We ran r2SCAN+rVV10 on NiS₆F₂ (space group C2/m) (at 300 K) and found that its lattice thermal conductivity (a) is 2.9 W/(m K), its lattice thermal conductivity (b) is 0.84 W/(m K) and its lattice thermal conductivity (c) is 0.62 W/(m K).